reaction Ir(C2H4)2(Cp)* → Ir(cyclo[CCHCHCHCH])(C2H4)2* + H* on Si-terminated IrSi(011) (axes b < a < c) by harmonic transition-state theory on optB88-vdW//rev-vdW-DF2 (remark: the same calculation in rev-vdW-DF2 missed its lab check on barriers; an adsorbate's ring lies on the surface, and has nearly left its metal; the barrier may be far too high, as the path may not begin at the reactant's lowest pose) → base-10 logarithm of the per-site reverse rate constant in s⁻¹ at 300 °C and unit coverages -4.0
dissociation of adsorbed Rh(CO)₂ into adsorbed Rh(CO) and CO on mixed Al/Rh-terminated RhAl(110) precovered with 11.9 aluminum atoms per nm², 1.01 nm² surface supercell by harmonic transition-state theory on rev-vdW-DF2 (remark: this method missed its lab check on clean surfaces' barriers; the surface itself rearranges; the barrier may be too high, as the path starts above the reactants' lowest state) → base-10 logarithm of the per-site reverse rate constant in s⁻¹ at 300 °C and unit coverages 3.8